Formula & Symmetry & Method & R(450 nm) [%] & R(550 nm) [%] & R(633 nm) [%] & R(650 nm) [%] \\
\hline
Zr$_{2}$NbSn & P4/mmm & DFT-r2SCAN & 53 & 55 & 56 & 56 \\
SrPt$_{6}$Al$_{12}$ & R$\bar{3}$m & DFT-r2SCAN & 55 & 55 & 54 & 54 \\
Ti2Ni2PdPtAl2 & P-4m2 & DFT-r2SCAN & 47 & 47 & 42 & 42 \\
ZrTiB$_{4}$ & P6/mmm & DFT-r2SCAN & 50 & 55 & 56 & 56 \\
Ca$_{12}$MgAg$_{6}$ & Im$\bar{3}$ & DFT-r2SCAN & 63 & 72 & 72 & 72 \\
Pr2MoC2 & P42/mnm & DFT-r2SCAN & 44 & 44 & 47 & 48 \\
BaIrInSn & R3m & DFT-r2SCAN & 37 & 50 & 57 & 58 \\
Ca$_{6}$In$_{5}$ & Immm & DFT-r2SCAN & 52 & 48 & 53 & 55 \\
LaPt$_{2}$CuZn & I$\bar{4}$m2 & DFT-r2SCAN & 48 & 45 & 48 & 50 \\
ScHf$_{3}$Pt$_{12}$ & P4/mmm & DFT-r2SCAN & 58 & 53 & 60 & 60 \\
TiCu3Ga & Cmcm & DFT-r2SCAN & 41 & 45 & 48 & 49 \\
La$_{3}$Rh$_{2}$Pd$_{2}$Ge$_{4}$ & Immm & DFT-r2SCAN & 44 & 40 & 47 & 50 \\
La$_{2}$IrSn & Cmcm & DFT-r2SCAN & 43 & 41 & 45 & 45 \\
SrMg$_{2}$Pt$_{3}$ & P6/mmm & DFT-r2SCAN & 50 & 51 & 70 & 70 \\
Mg$_{5}$Au$_{4}$Zn$_{2}$ & C2/m & DFT-r2SCAN & 73 & 71 & 70 & 70 \\
La$_{8}$PdAg$_{2}$ & C2/m & DFT-r2SCAN & 58 & 67 & 69 & 68 \\